First-principles data

1. AlNbO4 [I-4m2, #119], initially I-4m2: PBEsol ε(0) 23; vs measured: AlNbO4 (C2/m): static permittivity = 12 (ceramic, microwave frequency)
2. Cu2ZnSnS2Se2 [C2, #5]: HSE06 volume per atom 22 A^3/atom